Computed values

HSE06 gives a defect pair of fluorine substituting for oxygen and yttrium substituting for hafnium (FO–YHf) in ferroelectric orthorhombic HfO₂ (charge -1, spin 1/2, on the O site with 3 Hf at a mean 2.10 Å, about C1 symmetry, nucleus: O with 3 Hf at 2.05 to 2.17 Å and 1 Y at 2.91 Å, 2.17 Å from the atom with the most spin) (remark: this charge is never the stable one; the electron may be partly the host's own) an atomic p spin population ρ_p (PAW sphere) of 0.022 electrons.
rev-vdW-DF2 predicts that the band of the bend of CH bonded to two C, Pt and Ru (mixed with the C-C stretch of CH bonded to two C, Pt and Ru; the 2nd highest in wavenumber of 8 such; 2 modes per cell) at the reacting site after the step Pt(MeCp)Me3 → C9H15Pt* + H* (Pt(MeCp)Me3 dissociates at a C-H bond of the ring's methyl) on Ru(0001) (clean) (1.0 nm² cell) (remark: not checked against measurements; the product may have lower forms) has an IR intensity per cell with the field normal to the surface of 2.3 km/mol.
rev-vdW-DF2 predicts that Ru(CH₃C(CH₂)CH₃)Cl₃ on Al/Ru-terminated RuAl(110) has a shortest adsorbate-to-substrate Ru–Al bond distance of 2.31 Å, a shortest Ru-Ru bond length at the adsorbate/surface interface of 3.05 Å, a shortest adsorbate-to-substrate C–Ru bond distance of 2.22 Å, a shortest adsorbate-to-substrate Cl–Ru bond distance of 2.37 Å, a Ru–C bond length in the adsorbate of 2.27 Å and a Ru–H bond length in the adsorbate of 1.92 Å.
r2SCAN+rVV10 gives an F atom (bonded to 2 Ti of the surface) of reacted MoF6 (split into F4MoO (with O from the slab, on O and Ti) and 2 × F (on Ti)) on bare (110)-oriented surface of rutile-structured TiO₂ (coverage 0.87 per nm²) (remark: other products may be lower) an adsorbate–surface F–Ti bond length of 1.98 Å and a height above the topmost non-hydrogen atom of the adsorbate-free surface of -0.1 Å.
HSE06 on r2SCAN geometries gives an O atom (bonded to 1 Ga and 3 Zn at 1.83 to 2.07 Å) in amorphous oxide of Ga and Zn in the atomic ratio 1:5 (defect-free, quenched sample 3) (remark: such values missed their lab check; a learned potential made the glass) a ¹⁷O NMR quadrupolar coupling parameter C_Q of -2.85 MHz.
HSE06 on r2SCAN geometries predicts that an O atom (neighbours Zn at 2.04 Å (which has 4 O), In at 2.17 Å (5 O), In at 2.18 Å (5 O), In at 2.50 Å (5 O); 2.21 Å from the defect) at an O vacancy (charge +2; the missing O was bonded to 3 In and 1 Zn; nearest metals Zn at 2.1 Å, In at 2.4 Å, In at 2.5 Å, In at 3.0 Å and Zn at 3.7 Å) in amorphous In-Zn oxide (In:Zn = 2:1) (remark: such values missed their lab check; a learned potential made the glass; includes a lasting rearrangement of the glass) has a ¹⁷O NMR quadrupolar coupling parameter C_Q of 1.82 MHz and an EFG asymmetry parameter η of 0.32.
r²SCAN gives a Ga atom (bonded to 4 O; 3.06 Å from the defect) at an O vacancy (charge 0; the missing O was bonded to 3 Ga; nearest metals Ga at 2.2 Å, Ga at 2.3 Å, Ga at 2.3 Å, Zn at 2.8 Å and Ga at 3.1 Å) in amorphous InGaZnO_x (In/Ga/Zn molar ratio 1/4/1) (remark: not checked against measurements; a learned potential made the glass; includes a lasting rearrangement of the glass; with the core hole its sign may differ) a Ga 1s binding energy shift in the initial-state approximation, relative to the Ga mean in the pristine film of 0.16 eV and a ΔE_B(Ga 1s, initial state) with respect to the same site in the defect-free cell of -0.19 eV.
r²SCAN gives O interstitial in an amorphous Ga-Zn mixed oxide (Ga:Zn = 5:1 by moles of metal) (at a site where it rests at charge 0 as a peroxide ion, with O bonded to Ga at 1.92 Å, Ga at 2.02 Å, and O bonded to Zn at 1.99 Å, Ga at 2.05 Å) (remark: a learned potential made the glass; not checked against measurements, and a related check on crystals missed; one site in one model) an ε(2−/0) − E_v of 0.60 eV.